Compound & System & Method & Remark & ²⁵Mg quadrupolar coupling constant C$_Q$ [MHz] & η$_Q$ & net unpaired spin inside the atomic Voronoi polyhedron [electrons] & Local s-channel spin population (PAW-sphere projection) [electrons] & d-projected spin magnetization within the atom's PAW sphere [electrons] \\
\hline
rock-salt MgO & aluminum–hydrogen defect pair (Al$_{Mg}$–H$_{i}$), charge +1, spin 1/2, about Cs symmetry, nucleus: Mg with 1 H at 1.87 Å and 6 O at 2.07 to 2.20 Å, 1.87 Å from the atom with the most spin, mean of 2 alike & HSE & this charge is never the stable one & -1.72 & 0.87 & -0.001 & -0.001 & 0.002 \\